We ran DFT-r2SCAN on the (100) surface of orthorhombic Rh2Ta (Cmmm) (thickness t = 7.8 Å) and found that its density of states within about 0.2 eV of the Fermi energy is 0.799 states/eV per atom. When the (010) surface of monoclinic La2S3 (C2/m) (thickness t = 12.6 Å) is calculated with HISS, the calculated minimum direct energy gap is 3.661 eV. When bulk La2S3 (γ, Th3P4-defect structure, I-43d) is measured, the optical gap is 2.9 eV. We ran DFT-r2SCAN on the Ge_{Si} defect (site 1 of 2) in orthorhombic IrNb2PdSi2 (Pmc2_1) (sublattice concentration 1/8) and found that its density of states within about 0.4 eV of the Fermi energy is 0.471 states/eV per atom. When orthorhombic Al4Co2TaTi (Pmm2) is calculated with DFT-PBEsol, the density of states within about 0.4 eV of the Fermi energy is 0.537 states/eV per atom. When the As_{i}^{0} defect in tetragonal AsSr2 (I4/mmm) (30-atom host supercell) is calculated with PBE0, the calculated energy gap between occupied and unoccupied states is 0.000 eV. When the (100) surface of tetragonal AsTiZr (I4/mmm) (thickness t = 7.5 Å) is calculated with DFT-HSE06, the density of states within about 0.2 eV of the Fermi energy is 0.713 states/eV per atom. When Si substituting for Sn in Ca2SnO4 (Pbam) (1 in 4) is calculated with r2SCAN+rVV10, the substitutional energy is -1.78 eV. When a thin film exposing the (110) face of Ir8Ru (~12 Å thick ({100} of the parent cubic lattice)) is calculated with DFT-PBEsol, the workfunction is 5.61 eV. We ran DFT-r2SCAN on the (100) surface of CsK2OsO4 (I-4m2) (12.8 Å film) and found that its surface formation energy is 0.35 J m⁻². When the Hf_{Ti} defect (site 1 of 5) in trigonal AlTi (P3m1) (sublattice concentration 1/20) is calculated with DFT-r2SCAN, the substitutional energy is 0.24 eV. When the Al_{Ge} defect (next to 2 Ge and 8 Ti) in monoclinic Ge3TaTi4 (C2/c) (sublattice concentration 1/12) is calculated with DFT-HSE06, the density of states within about 0.4 eV of the Fermi energy is 0.503 states/eV per atom. When the (100) surface of tetragonal GeSbV (P4/nmm) (thickness t = 9.0 Å) is calculated with DFT-r2SCAN, the density of states within about 0.2 eV of the Fermi energy is 0.444 states/eV per atom, the electron spin polarization in an energy window around EF is -48.29 % and the maximum atom-resolved spin moment is 1.727 μB. When the (110) surface of orthorhombic AuS4V2 (Imm2) (thickness t = 12.3 Å) is calculated with DFT-r2SCAN (remark: doubtful: the gap is so narrow that the bands may be crossed or inverted), the calculated Eg is 0.03 eV. We ran DFT-HSE06 on the (100) surface of orthorhombic Nb2O8TiW (Cmmm) (thickness t = 6.8 Å) and found that its calculated Eg is 0.00 eV. We ran DFT-r2SCAN on the O_{N} defect (next to 1 N) in monoclinic BaN3W (C2/m) (sublattice concentration 1/18) and found that its lattice parameter a is 13.49 Å, its b lattice parameter is 3.881 Å, its lattice constant c is 6.581 Å, its mean nearest-neighbor distance dNN of the dopant site is 1.427 Å and its relative change in volume per atom is -1.568 %. When the Pt_{Y}^{0} defect in orthorhombic Pt5RhY2 (Pbam) (vs. pure elements, 32 atoms/cell) is calculated with DFT-HSE06 (remark: doubtful: it includes the strain energy of another functional's geometry), the defect formation energy is 4.63 eV. When a neutral Cd vacancy (site 1 of 3) in CdSe (R3m) (42-atom cell, Cd-rich) is calculated with PBEsol+D3(BJ) (remark: doubtful: it includes the strain energy of another functional's geometry), the defect formation energy is 3.60 eV. We ran DFT-r2SCAN on a neutral N interstitial in Pd12NiSn3 (P4/mmm) (32-atom cell) and found that its density of states within about 0.4 eV of the Fermi energy is 0.635 states/eV per atom. We ran DFT-HSE06 on the Pb_{Mo} defect (next to 8 Mo) in cubic Mo5W3 (Im-3m) (sublattice concentration 1/20) (remark: doubtful: it includes the strain energy of another functional's geometry) and found that its substitutional energy is 2.27 eV. When the (010) surface of monoclinic CdHgSe2 (Cm) (thickness t = 4.3 Å) is calculated with SevenNet-0 (machine-learned potential), the surface formation energy is 0.14 J m⁻². When the Hg_{Au} defect in tetragonal At4Au2Zn (P-42m) (sublattice concentration 1/8) is calculated with DFT-PBEsol, the substitutional energy is 0.07 eV. When the Mn_{Rh} defect in L12 Rh3Ta (sublattice concentration 1/24) is calculated with DFT-PBEsol, the substitutional energy is 0.81 eV. We ran BEEF-vdW on Mn substituting for Ti in TiTa2W5 (I4/mmm) (1 in 4) and found that its substitutional energy is 0.20 eV. We ran DFT-r2SCAN on the (10-10) surface of hexagonal CaHgSn (P6_3mc) (thickness t = 8.3 Å) and found that its density of states within about 0.2 eV of the Fermi energy is 0.565 states/eV per atom.